Calculated properties

YBi3O4Se2 (Amm2) was studied in DFT-HSE06, where its mean interatomic distance between yttrium and its 4 nearest neighbouring atoms equals 2.274 Å.
YBiO2Se (Cmcm) was studied in DFT-HSE06, where its mean interatomic distance between yttrium and its 4 nearest neighbouring atoms equals 2.253 Å.